Computed values

Within r2SCAN-D4//ωB97X-D3(BJ), the production of SiH3⁻ plus HfCl3 by dissociative attachment of a free electron to vapor-phase Hf(SiH3)Cl3 (remark: not checked against measurements) is found to have a thermochemical onset at 0 K of 1.23 eV. the loss of Cl⁻ from ScCl2I on gas-phase electron attachment to leave neutral ScClI was studied in ωB97M-V//ωB97X-D3(BJ) (remark: not checked against measurements; unsure, as CCSD(T) disagrees), where its thermochemical onset at 0 K equals 1.39 eV. Within r2SCAN-D4//ωB97X-D3(BJ), the gas-phase ion-pair formation e⁻ + Mo(O)Me → MoO⁺ + CH3⁻ + e⁻ (remark: not checked against measurements; a ground state's spin is unsure) is found to have a thermochemical onset at 0 K of 10.50 eV. electron-impact ion-pair formation from gas-phase TaO(NH2) yielding TaO⁺ and NH2⁻ was studied in B2GP-PLYP-D3(BJ)//ωB97X-D3(BJ) (remark: not checked against measurements), where its thermochemical onset at 0 K equals 11.24 eV. Within ωB97M-V//ωB97X-D3(BJ), the gas-phase dissociative electron attachment e⁻ + GaMeI2 → GaI2 + CH3⁻ (remark: not checked against measurements) is found to have a thermochemical onset at 0 K of 2.92 eV. Within ωB97M-V//ωB97X-D3(BJ), the gas-phase dissociative ionization e⁻ + Mo(CO)2(PMe3) → Mo(CO)(PMe3)⁺ + CO + 2 e⁻ (remark: not checked against measurements; far from the other functionals) is found to have a thermochemical onset at 0 K of 7.66 eV. Within ωB97M-V//ωB97X-D3(BJ), the gas-phase dissociative electron attachment e⁻ + Mo(Me-amd)2 → Mo(Me-amd) + Me-amd⁻ (Me-amd: N,N'-dimethylacetamidinato) (remark: not checked against measurements) is found to have a thermochemical onset at 0 K of 3.13 eV. the dipolar dissociation (DD) channel e⁻ + InH2(OH) → H⁻ + [InH(OH)]⁺ + e⁻ (gas phase) was studied in PBE0-D3(BJ)//ωB97X-D3(BJ) (remark: not checked against measurements), where its thermochemical onset at 0 K equals 9.34 eV.